Calculated properties

Q: What does GGA-PBEsol give for epsilon1-copper germanide [Pmmn] (biaxially strained by -1.5% in the (001) plane)?
A: The lowest optical phonon frequency at Γ (imaginary shown as negative) is 96.94 cm⁻¹.

Q: What does GGA-PBEsol give for HfSi6W2 [C222]?
A: The lowest optical phonon frequency at Γ (imaginary shown as negative) is 120.0 cm⁻¹, the electron-phonon interaction constant lambda is 0.377 and the electron mean free path at 300 K is 7.261 nm.

Task: estimate the PET-OMAD-S (machine-learned potential) result for Ca2Rh2Zn [Immm].
Answer: lowest optical phonon frequency at Γ (imaginary shown as negative) 89.27 cm⁻¹

Task: estimate the HSE06 hybrid DFT result for NaGaO2 (sodium gallate) [I-42d].
Answer: lowest optical phonon frequency at Γ (imaginary shown as negative) 147.5 cm⁻¹